Mo3Al (Pm-3n), free-standing 1.42 nm thick (100) film, 11 atomic layers, both faces Al/Mo-terminated by RPBE on rescaled r2SCAN geometries => density of states at the Fermi level 0.601 states/(eV atom)